First-principles data

SevenNet-l3i5 (machine-learned potential) gives W₆MoN₇ (Cm) (under uniaxial strain of +1% in the [010] direction) a strain-induced change in total energy of 0.951 meV/atom and a tension-positive uniaxial stress of 2.834 GPa. r2SCAN predicts that Li₂SbNbO₆ (R-3) (under uniaxial strain of -2% in the [11-20] direction) (remark: doubtful) has a conduction-band effective mass of 0.74 m_0. PBEsol gives Ca4SeTe3 (P-4m2) a volume per atom of 35.5 Å³ per atom. EAM (force field) predicts that CuCo₂Ni (P4/mmm) has a VRH shear modulus G of 68.80 GPa, a Hill Young's modulus E_H of 181.6 GPa, an elastic tensor component C11 of 217.8 GPa, an elastic tensor component C12 of 145.8 GPa, an elastic tensor component C13 of 143.3 GPa and an elastic tensor component C33 of 214.2 GPa. Stillinger-Weber (force field) predicts that sphalerite-type cadmium(II) telluride (under uniaxial strain of -1.6% in the [001] direction) has a strain-induced change in total energy of 0.889 meV/atom and a tension-positive uniaxial stress of -0.512 GPa. PBE predicts that Sr2ZrHfO6 (C2/m) (remark: doubtful) has a hole effective mass (harmonic mean over directions) of 2.237 m_0. GFN1-xTB (tight binding) predicts that W2S3Se (Pmm2) (+2% uniaxial strain along [001], other dimensions held) has a strain-induced change in total energy of 4.139 meV/atom and a tension-positive uniaxial stress of 3.698 GPa. PBE predicts that scandium orthotantalate (Cmmm) has a hole effective mass (harmonic mean over directions) of 2.130 m_0. PBE predicts that Ta₃Ni₂Si (Fd-3m) (at 5 GPa) (remark: doubtful: the average over energy may be far from the value at the Fermi level itself, and can even change the other way) has a DOS near E_F (about ±0.4 eV) of 0.830 states/eV per atom. PBE+D3(BJ) predicts that ordered GaSe₀.₅S₀.₅ (P6₃mc) ((0001) plane strained biaxially by -1.5%, remaining dimensions unchanged) has a calculated minimum direct energy gap of 1.488 eV. r2SCAN predicts that Na₃BiFe₂O₆ (C2/m) has a magnetic moment per atom of 0.00 μ_B/atom. PET-OMat-S+D3(BJ) (machine-learned potential) gives GaAl₄PAs₄ (R3m) (-2% (0001) biaxial strain) a volume per atom of 21.6 Å³ per atom. LDA gives Pt₂CuAl (P4/mmm) (ε = +3% along [110], all other strain components zero) a calculated band gap E_g of 0.00 eV. PBE gives Ta₄Co₂B (Fd-3m) a magnetic moment per atom of 0.18 μ_B/atom. PBEsol gives Mg₅Zn₂O₇ (R-3m) a hole effective mass (harmonic mean over directions) of 1.175 m_0, a VRH shear modulus G of 101.0 GPa, a Hill Young's modulus E_H of 252.3 GPa, an elastic tensor component C11 of 322.1 GPa and an elastic tensor component C12 of 95.43 GPa. PBE0@PBE predicts that LiAu₇O₄ (C2/m) has a calculated band gap E_g of 2.06 eV. r2SCAN gives rock salt lead monoselenide (+1.6% (001) biaxial strain) a conduction-band effective mass of 0.16 m_0. As measured, unstrained PbSe (NaCl type, Fm-3m) has an electron mass of 0.3 m_e (300 K, density-of-states). PBEsol predicts that AuIn2 (Fm-3m) has a DOS near E_F (about ±0.2 eV) of 0.350 states/eV per atom and a ⟨v_F⟩ of 11.50 10⁵ m/s. r²SCAN+D3(BJ)-ATM predicts that aluminum(III) oxide (Pna2₁) (+2% (001) biaxial strain) has a hole effective mass (harmonic mean over directions) of 1.457 m_0, a strain-induced change in total energy of 10.22 meV/atom and a direction-averaged in-plane stress σ_ip (positive for tension) of 8.973 GPa. MACE-MPA-0 (machine-learned potential) predicts that Cu₂InGaO₄ (P-3m1) (under uniaxial strain of -2% in the [0001] direction) has a volume per atom of 12.9 Å³ per atom. PBE gives TiMoC (I-4m2) (-0.5% (001) biaxial strain) a length of lattice vector a of 4.245 Å, a lattice constant c of 8.616 Å, a crystal density of 6.665 g/cm³, a mean distance to the closest neighbouring atom of 2.051 Å, a smallest first-neighbour distance of molybdenum of 2.007 Å and a largest Mo–ligand distance in the first coordination shell of 2.128 Å. PBE gives Si6CSn5 (Cm) a DOS near E_F (about ±0.4 eV) of 0.386 states/eV per atom. MACE-MPA-0 (machine-learned potential) predicts that Hf₄WC₅ (R-3m) has a VRH shear modulus G of 203.1 GPa, a Hill Young's modulus E_H of 500.6 GPa, an elastic tensor component C11 of 563.9 GPa, an elastic tensor component C12 of 169.6 GPa, an elastic tensor component C13 of 193.2 GPa and an elastic tensor component C33 of 569.0 GPa. r2SCAN gives HfMoN₂ (P3m1) (remark: doubtful: it includes the strain energy of another functional's geometry) a formation energy per atom of -1.00 eV per atom. r2SCAN gives Au₃Ag₃Sn₂ (P4mm) (at 10 GPa) a DOS near E_F (about ±0.2 eV) of 0.258 states/eV per atom. PBE gives Li₃In₂ (R-3m) a bulk resistivity × MFP, c direction of 23.32 10⁻¹⁶ Ω m². rev-vdW-DF2 predicts that Hf₃Si₃N₈ (R3) has a calculated band gap E_g of 2.79 eV. MACE-MPA-0 (machine-learned potential) predicts that NaLiTa₂Se₆ (Cmmm) has a formation energy per atom of -0.66 eV per atom. HSE06@PBE gives a two-dimensional (2D) nanosheet of GST-124 a calculated band gap E_g of 0.74 eV. PBE+D3 predicts that 3C-SiC (F-43m) has a calculated minimum direct energy gap of 4.543 eV. Measurements on SiC (F-43m) find a smallest direct gap of 6.0 eV (cubic, 300 K). PBEsol predicts that InAlAsSb (P3m1) (-0.75% (10-10) biaxial strain) has a calculated band gap E_g of 0.00 eV. PBE gives HfSnO4 (Cmmm) (remark: doubtful: it includes the strain energy of another functional's geometry) a formation energy per atom of -2.49 eV per atom.